DFT results

Q: What does r2SCAN on HSE06 geometries give for Li_Ga in Ga1 N1 (charge 0, spin 1, about Cs symmetry, nucleus: Ga with 4 N at 1.91 to 1.96 Å, 3.84 Å from the atom with the most spin, mean of 2 alike) (remark: the isotropic part lacks core polarization; in a test radical the isotropic part was over 25% off the all-electron value)?
A: The isotropic hf interaction constant a of ⁶⁹Ga is -11.5 MHz and the ⁶⁹Ga anisotropic hyperfine parameter b (A∥ = a + 2b) is 0.93 MHz.